Calculated properties

Calculations on atomic I adsorbed on Ru(0001) precovered with 0.6 cymene per nm² (1.59 nm² cell, cymene: p-cymene) with optB88-vdW//rev-vdW-DF2 (remark: the same calculation in rev-vdW-DF2 missed its lab check on clean surfaces) yield an E_ads (negative if bound) of -3.51 eV.